Simulation summary

Zr3Cr2N5 (C2/m), (100) surface, 4.4 Å film by r2SCAN (remark: doubtful: the cell isn't fully relaxed) => magnetic moment 0.81 μ_B/atom
V2Pt3Pd (Cmmm), (010)-oriented surface, film thickness 11.4 Å by PBEsol => magnetic moment 0.30 μ_B/atom
Fe6Co (R-3), (11-20) surface, 5.2 Å film by PBEsol => magnetic moment 2.54 μ_B/atom
Ti3Co2Cu, film with its surfaces parallel to the (110) planes, thickness ≈ 8 Å, Rh substituted for the outermost Co by PBEsol => magnetic moment 0.05 μ_B/atom